DFT results

Formula  Symmetry  Method  Result  expt.
Ga1 O1 Sc3  Pm3̄m  DFT-r2SCAN  crystal density 4.49 g/cm³; energy above the convex hull of competing phases -27 meV per atom; cohesive energy per atom 5.19 eV per atom; total density of states (TDOS) at EF 0.58 per eV per atom  -
Ge1 Ir1 S1  P2₁/c  DFT-r2SCAN  crystal density 9.90 g/cm³; energy above the convex hull of competing phases 17 meV per atom; cohesive energy per atom 5.17 eV per atom  -
WRh2Zn  Fm-3m  DFT-r2SCAN  crystal density 13.23 g/cm³; energy above the convex hull of competing phases 242 meV per atom; cohesive energy per atom 5.19 eV per atom; total density of states (TDOS) at EF 1.09 per eV per atom  -
corundum-type Mg₄Ta₂O₉  -  DFT-r2SCAN  crystal density 6.20 g/cm³; energy above the convex hull of competing phases -24 meV per atom; cohesive energy per atom 6.32 eV per atom  -
Ca3GaAs3  Pnma  DFT-r2SCAN  crystal density 4.02 g/cm³; energy above the convex hull of competing phases -22 meV per atom; cohesive energy per atom 3.73 eV per atom  density = 4.02 g/cm³ (orthorhombic, calculated from X-ray cell)
Cu1 In3 Se5  P1  r²SCAN+rVV10  crystal density 5.55 g/cm³; energy above the convex hull of competing phases 4 meV per atom; cohesive energy per atom 3.45 eV per atom  -
Nd2 O3  R3̄c  DFT-HSE06  crystal density 6.72 g/cm³; energy above the convex hull of competing phases 54 meV per atom  Nd2 O3 (P-3m1): density = 7.24 g/cm³
Mo5 Ta3  Immm  DFT-r2SCAN  crystal density 12.95 g/cm³; energy above the convex hull of competing phases 4 meV per atom; cohesive energy per atom 6.69 eV per atom; total density of states (TDOS) at EF 0.45 per eV per atom  -